DFT-PBEsol predicts that Te substituting for P (next to 4 Ga) in InGa3P4 [Amm2] (1 in 16) has a calculated largest Eg near the Fermi energy of 1.004 eV and a calculated electronic gap between occupied and empty levels of 0.000 eV.
r²SCAN+D3(BJ)-ATM gives SrAl4O7 [#15] a calculated largest Eg near the Fermi energy of 4.513 eV and a calculated electronic gap between occupied and empty levels of 4.513 eV. In the lab, SrAl4O7 (C2/c) shows an optical gap of 5.11 eV (powder, doped with 15% Dy3+, combustion synthesis, UV absorption).